Computed values

| compound | space group | system | method | remark | result | expt. |
|---|---|---|---|---|---|---|
| Ba2Ni2Pt | P-3m1 | - | rMS-RPBEl | - | formation energy per atom -0.28 eV atom⁻¹ | - |
| trigonal BaCoAsO6 | P312 | - | DFT-PBEsol | - | Hill shear modulus 45.78 GPa; isotropic Young's modulus in the Voigt–Reuss–Hill (VRH) scheme 120.5 GPa; single-crystal elastic constant C11 219.4 GPa; single-crystal elastic constant C12 100.1 GPa; single-crystal elastic constant C13 61.72 GPa; single-crystal elastic constant C33 139.8 GPa | - |
| orthorhombic MnCoPtNi | Pmmm | +0.75% biaxial strain parallel to (001) | DFT-r2SCAN | - | atomic volume 13.0 Å^3/atom | - |
| tetragonal FePtAl2 | P4/mmm | - | TPSS | - | near-Fermi-level density of states (DOS, window half-width ≈ 0.2 eV) 0.220 states/eV per atom; Fermi velocity averaged over the Fermi surface 5.743 10⁵ m/s | - |
| tetragonal Si4C3Ge | I-42m | uniaxial strain ∥ [110]: -0.5% | vdW-DF3-opt2 | - | atomic volume 12.6 Å^3/atom | - |
| rhombohedral NiSnO3 | R-3 | - | r2SCAN+rVV10 | - | maximum local spin moment 1.690 μ_B | - |
| tetragonal ordered Cs0.5Rb0.5SrBi | P4mm | - | vdW-DF3-opt1 | - | effective mass of electrons 0.16 m₀ | - |
| monoclinic K4H2ClBr | P2/m | - | PET-OMat-S (machine-learned potential) | - | atomic volume 29.5 Å^3/atom | - |
| PtIr2CuAl4 | P4mm | - | DFT-PBEsol | without LO-TO splitting | highest-frequency Γ mode without LO–TO splitting 409 cm^-1 | - |
| CdRu2Al3 | P4/mmm | - | PET-OMAD-S (machine-learned potential) | - | atomic volume 14.7 Å^3/atom | - |
| tetragonal Rb2CdO2 | I4/mmm | - | DFT (LDA) | - | atomic volume 22.2 Å^3/atom | - |
| wurtzite MgSe | P63mc | +2.4% biaxial strain in the (10-10) plane | DFT-r2SCAN | - | calculated energy band gap 3.14 eV | unstrained MgSe (zinc blende, F-43m): band gap = 4.05 eV (300 K) |